Computed values

DFT (LDA) predicts that AlInSc4Si4 (space group P4/m) (+6.75% shear deformation between [110] and [001]) has a N(E) within ~0.2 eV of E_F of 0.391 states/eV per atom.
hybrid DFT (HSE06) predicts that Mo3Nb4Ni2 (space group P-3m1) (uniaxially strained by -2.25% along [1-100]) has a N(E) within ~0.2 eV of E_F of 0.636 states/eV per atom, a strain energy of 4.971 meV atom⁻¹ and a uniaxial stress σ (positive in tension) of -4.591 GPa.